Calculated properties

| Crystal | Symmetry | System | Theory | Result |
|---|---|---|---|---|
| MgTixGe1−xO3 (x = 0.875) | R-3 | substitutionally disordered alloy | DFT-r2SCAN | ⟨dNN(Ti–O)⟩ 1.98 angstrom; ⟨dNN(Ge–O)⟩ 1.92 angstrom |
| Ni1.5Zn1.5V2O8 | Cmce | random alloy | r²SCAN+U | ⟨dNN(Ni–O)⟩ 2.06 angstrom; ⟨dNN(Zn–O)⟩ 2.09 angstrom |
| As2Te1.5Se1.5 | C2/m | substitutionally disordered alloy | r²SCAN+rVV10 | ⟨dNN(As–Te)⟩ 2.81 angstrom; ⟨dNN(As–Se)⟩ 2.64 angstrom |
| HfxMn1−xB2 (x = 0.75) | P6/mmm | substitutionally disordered alloy | DFT-r2SCAN | ⟨dNN(Hf–B)⟩ 2.49 angstrom; ⟨dNN(Mn–B)⟩ 2.47 angstrom |
| Cu2CdSi0.875Ge0.125S4 | Pmn21 | substitutionally disordered alloy | DFT-r2SCAN | ⟨dNN(Si–S)⟩ 2.15 angstrom; ⟨dNN(Ge–S)⟩ 2.24 angstrom |
| FexPb1−xPt3 (x = 0.5) | Pm-3m | substitutionally disordered alloy | DFT-r2SCAN | ⟨dNN(Fe–Pt)⟩ 2.77 angstrom; ⟨dNN(Pb–Pt)⟩ 2.88 angstrom |
| BaCoxMg1−xF4 (x = 0.25) | Cmc21 | substitutionally disordered alloy | r²SCAN+U | ⟨dNN(Co–F)⟩ 2.05 angstrom; ⟨dNN(Mg–F)⟩ 2.00 angstrom |
| FexLa1−xPd3 (x = 0.5) | Pm-3m | substitutionally disordered alloy | DFT-r2SCAN | ⟨dNN(Fe–Pd)⟩ 2.78 angstrom; ⟨dNN(La–Pd)⟩ 2.94 angstrom |
| ZnV0.5Fe1.5O4 | Fd-3m | random alloy | r²SCAN+U | ⟨dNN(V–O)⟩ 2.02 angstrom; ⟨dNN(Fe–O)⟩ 2.03 angstrom |
| RhGa0.233Mg0.767 | Pm-3m | random alloy | DFT-r2SCAN | ⟨dNN(Rh–Ga)⟩ 2.60 angstrom; ⟨dNN(Rh–Mg)⟩ 2.67 angstrom |
| Fe0.75Sc0.25F3 | R-3c | random alloy | r²SCAN+U | ⟨dNN(Fe–F)⟩ 1.94 angstrom; ⟨dNN(Sc–F)⟩ 2.01 angstrom |
| CrxRu1−xO2 (x = 0.25) | P42/mnm | substitutionally disordered alloy | r²SCAN+U | ⟨dNN(Cr–O)⟩ 1.95 angstrom; ⟨dNN(Ru–O)⟩ 1.96 angstrom |